With DFT (r2SCAN), we obtain for LiBa2CuF6 [Fm-3m] an enthalpy of formation of -3.30 eV per atom.